DFT results

Cu4ZrS4 (space group I-42m), (001) surface, 16.0 Å film; HSE06; mean distance to the nearest neighbour 2.341 Å; distance between the film's outermost nuclei 13.57 Å; shortest distance between two atoms 2.268 Å
ZnHg3CdTe5 (space group Imm2), (100) surface, 9.1 Å film; HSE06; mean distance to the nearest neighbour 2.732 Å; distance between the film's outermost nuclei 7.556 Å; shortest distance between two atoms 2.620 Å
Ga4MgSr, film, in (10-10) orientation,, about 12 Å thick (on the ordered crystal's own axes), with In for the outermost Ga; PBEsol; mean distance to the nearest neighbour 2.855 Å; height between the outermost atoms 10.93 Å; distance from a replaced site to the nearest atom of the rest of the film 2.842 Å
PdNiSn2 (space group P-3m1), (10-10) surface, 6.9 Å film; r2SCAN; mean distance to the nearest neighbour 2.568 Å; distance between the film's outermost nuclei 5.365 Å; shortest distance between two atoms 2.543 Å
BaCaAsF (space group P4/nmm), (100) surface, 9.4 Å film; HSE06; mean distance to the nearest neighbour 2.687 Å; distance between the film's outermost nuclei 7.795 Å; shortest distance between two atoms 2.490 Å
C54 TiGe2 (space group Fddd), (110) surface, 6.5 Å film; r2SCAN; mean distance to the nearest neighbour 2.536 Å; distance between the film's outermost nuclei 6.139 Å; shortest distance between two atoms 2.516 Å
Pt2MnZr, film, in (100) orientation,, about 8 Å thick, with Ti for the outermost Mn; PBEsol (remark: doubtful); mean distance to the nearest neighbour 2.681 Å; height between the outermost atoms 5.970 Å; distance from a replaced site to the nearest atom of the rest of the film 2.655 Å
WNb2S4Se2 (space group Cm), isolated sheet, 1 layer; r2SCAN+D3(BJ); mean distance to the nearest neighbour 2.453 Å; height between the outermost atoms 3.258 Å; lattice constant a 5.763 Å; lattice constant b 10.01 Å
AgTlI2 (space group I4/mcm), (100) surface, 4.1 Å film; HSE06; mean distance to the nearest neighbour 3.054 Å; distance between the film's outermost nuclei 2.656 Å; shortest distance between two atoms 2.918 Å
Y5Bi4Se (space group I4/m), (110) surface, 6.9 Å film; r2SCAN; mean distance to the nearest neighbour 3.006 Å; distance between the film's outermost nuclei 5.802 Å; shortest distance between two atoms 2.818 Å
InCe2 (space group P6_3/mmc), (11-20) surface, 10.7 Å film; PBEsol; mean distance to the nearest neighbour 3.004 Å; distance between the film's outermost nuclei 8.345 Å; shortest distance between two atoms 2.713 Å
Pt5Mn (space group Cmmm), (100) surface, 7.7 Å film; PBEsol; mean distance to the nearest neighbour 2.678 Å; distance between the film's outermost nuclei 5.899 Å; shortest distance between two atoms 2.638 Å
Pt5Ni4 (space group I4/mmm), (110) surface, 11.3 Å film; r2SCAN; mean distance to the nearest neighbour 2.597 Å; distance between the film's outermost nuclei 9.387 Å; shortest distance between two atoms 2.539 Å
SnGa3Pd (space group P2_1/m), (010) surface, 5.8 Å film; r2SCAN; mean distance to the nearest neighbour 2.592 Å; distance between the film's outermost nuclei 4.123 Å; shortest distance between two atoms 2.477 Å
Ni2CeAs2 (space group P4/nmm), (100) surface, 4.2 Å film; r2SCAN; mean distance to the nearest neighbour 2.412 Å; distance between the film's outermost nuclei 2.808 Å; shortest distance between two atoms 2.352 Å
Ni2FeMn (space group Pmmm), (110) surface, 4.0 Å film; PBEsol (remark: not the ground state; doubtful: the cells may differ in a second way, such as a distortion that only some of them made, so their differences needn't come from the stated change); mean distance to the nearest neighbour 2.361 Å; distance between the film's outermost nuclei 2.507 Å; shortest distance between two atoms 2.329 Å
OsRb2O4 (space group I-42m), (101) surface, 15.2 Å film; HSE06; mean distance to the nearest neighbour 2.067 Å; distance between the film's outermost nuclei 12.75 Å; shortest distance between two atoms 1.769 Å
Ag2Au8Cr (space group P-1), (100) surface, 9.8 Å film; r2SCAN (remark: not the ground state); mean distance to the nearest neighbour 2.786 Å; distance between the film's outermost nuclei 8.927 Å; shortest distance between two atoms 2.712 Å
Ga4In3Ge2 (space group P-62m), (10-10) surface, 12.5 Å film; r2SCAN; mean distance to the nearest neighbour 2.755 Å; distance between the film's outermost nuclei 11.31 Å; shortest distance between two atoms 2.623 Å
GaPtBa (space group P4/nmm), (100) surface, 4.6 Å film; r2SCAN; mean distance to the nearest neighbour 2.700 Å; distance between the film's outermost nuclei 3.261 Å; shortest distance between two atoms 2.498 Å
Cs2GeF2Cl4 (space group I4/mmm), (100) surface, 14.0 Å film; HSE06; mean distance to the nearest neighbour 2.369 Å; distance between the film's outermost nuclei 13.62 Å; shortest distance between two atoms 1.794 Å
WYN3 (space group Pmc2_1), (010) surface, 5.9 Å film; HSE06; mean distance to the nearest neighbour 1.929 Å; distance between the film's outermost nuclei 4.670 Å; shortest distance between two atoms 1.780 Å
Bi2AuY, film, in (101) orientation,, about 8 Å thick ({112} on the underlying tetragonal axes), with Sn for the outermost Bi; PBEsol; mean distance to the nearest neighbour 2.975 Å; height between the outermost atoms 7.456 Å; distance from a replaced site to the nearest atom of the rest of the film 2.705 Å
ZnSr2NAs (space group P2_1/m), (010) surface, 4.0 Å film; HSE06; mean distance to the nearest neighbour 2.134 Å; distance between the film's outermost nuclei 1.960 Å; shortest distance between two atoms 1.824 Å